Calculated properties

UNi2 [P63/mmc], (10-10) surface, 8.4 Å film
functional: SevenNet-0 (machine-learned potential)
specific surface energy: 1.68 J/m2

Ga3 N1 P1 Sb1 [Imm2], (100) face, 7.3 Å film
functional: HSE03
remark: doubtful: it includes the strain energy of another functional's geometry
specific surface energy: 0.40 J/m2

Co4 Fe1 Ni3 [R3m], (11-20) face, 6.1 Å film
functional: MACE-MPA-0 (machine-learned potential)
specific surface energy: 2.50 J/m2

Mo1 Pt5 [P-62m], (10-10) face, 16.6 Å film
functional: r2SCAN+SOC
remark: doubtful: it includes the strain energy of another functional's geometry
specific surface energy: 2.08 J/m2

In3 S2 Se2 [C2/m], (110) face, 7.4 Å film
functional: PBEsol+D3(BJ)
remark: doubtful: it includes the strain energy of another functional's geometry
specific surface energy: 0.79 J/m2

Y2RuIn3 [P63/mmc], (10-10) surface, 10.0 Å film
functional: PET-MAD-S 1.6 (machine-learned potential)
specific surface energy: 1.11 J/m2

Mo5 Ta1 [P-3m1], (10-10) face, 15.5 Å film
functional: HSEsol+SOC
remark: doubtful: it includes the strain energy of another functional's geometry
specific surface energy: 3.59 J/m2

Ca6ZnAl [I4/mmm], (100) surface, 13.2 Å film
functional: HSEsol
remark: doubtful: it includes the strain energy of another functional's geometry
specific surface energy: 0.60 J/m2

Co2 Hf2 Zn1 [Immm], (100) face, 8.0 Å film
functional: HSE12
remark: doubtful: it includes the strain energy of another functional's geometry
specific surface energy: 2.05 J/m2

wolframite-type iron tungstate, (001) face, 4.9 Å film
functional: PET-OMat-S (machine-learned potential)
specific surface energy: 0.87 J/m2

YLF (YLF), (001) face, 5.3 Å film
functional: r2SCAN+SOC
specific surface energy: 0.81 J/m2

Ag1 In1 Sn1 [R3m], (11-20) face, 5.0 Å film
functional: r2SCAN+SOC
remark: doubtful: it includes the strain energy of another functional's geometry
specific surface energy: 0.41 J/m2